B11 TiAu, Sc_Au, substitution level 1/16 by DFT (PBEsol) => substitution energy 1.0 eV